Simulation summary

We ran B2GP-PLYP-D3(BJ)//ωB97X-D3(BJ) on the gas-phase dissociative electron attachment e⁻ + Zr(NMe2)3(SMe) → Zr(NMe2)2(SMe) + NMe2⁻ (remark: not checked against measurements) and found that its 0 K thermochemical threshold energy is 3.51 eV.

When the gas-phase ion-pair formation e⁻ + In(NH2)(NHtBu)2 → In(NHtBu)2⁺ + NH2⁻ + e⁻ is calculated with PBE0-D3(BJ)//ωB97X-D3(BJ) (remark: not checked against measurements), the 0 K thermochemical threshold energy is 8.27 eV.

We ran r2SCAN-D4//ωB97X-D3(BJ) on the gas-phase dissociative ionization of WF6(thf) forming atomic F⁺ and the neutral THF adduct WF5(thf) plus 2 e⁻ (thf: tetrahydrofuran) (remark: not checked against measurements) and found that its 0 K thermochemical threshold energy is 21.70 eV.

We ran PBE0-D3(BJ)//ωB97X-D3(BJ) on the gas-phase dissociative electron attachment e⁻ + BMe3(PMe3) → BMe2(PMe3) + CH3⁻ (remark: not checked against measurements) and found that its 0 K thermochemical threshold energy is 3.55 eV.

We ran B2GP-PLYP-D3(BJ)//ωB97X-D3(BJ) on the gas-phase dissociative ionization e⁻ + SeMePh → SeMe + Ph⁺ + 2 e⁻ (remark: not checked against measurements) and found that its 0 K thermochemical threshold energy is 11.34 eV.

When the gas-phase ion-pair formation e⁻ + PH(NEtMe)2 → P(NEtMe)2⁺ + H⁻ + e⁻ is calculated with ωB97M-V//ωB97X-D3(BJ) (remark: not checked against measurements), the 0 K thermochemical threshold energy is 7.76 eV.

When the gas-phase dissociative ionization e⁻ + Mg(EtCp)(NH2) → Mg(EtCp) + NH2⁺ + 2 e⁻ is calculated with PBE0-D3(BJ)//ωB97X-D3(BJ) (remark: not checked against measurements), the 0 K thermochemical threshold energy is 14.49 eV.

We ran ωB97M-V//ωB97X-D3(BJ) on gas-phase dissociative electron capture by SiF3(hmds) giving SiF3⁻ and a neutral hmds radical (hmds: bis(trimethylsilyl)amido) (remark: not checked against measurements) and found that its 0 K thermochemical threshold energy is 2.91 eV.

We ran PBE0-D3(BJ)//ωB97X-D3(BJ) on the gas-phase dissociative electron attachment e⁻ + AsMe2(OtBu) → AsMe(OtBu)⁻ + CH3 (remark: not checked against measurements) and found that its 0 K thermochemical threshold energy is 1.95 eV.

When the gas-phase dissociative ionization e⁻ + CoCp(py) → CoCp + pyridine⁺ + 2 e⁻ (py: pyridine) is calculated with r2SCAN-D4//ωB97X-D3(BJ) (remark: not checked against measurements), the 0 K thermochemical threshold energy is 10.64 eV.

When the gas-phase dissociative ionization e⁻ + Zr(NMe2) → Zr + NMe2⁺ (rearranged) + 2 e⁻ is calculated with CCSD(T)//ωB97X-D3(BJ) (remark: not checked against measurements; a ground state's spin is unsure; an atom's spin-orbit lowering may be too small), the 0 K thermochemical threshold energy is 9.36 eV.

When the gas-phase dissociative electron attachment e⁻ + BMe2(OtBu) → BMe2⁻ + OtBu is calculated with CCSD(T)//ωB97X-D3(BJ) (remark: not checked against measurements), the 0 K thermochemical threshold energy is 5.69 eV.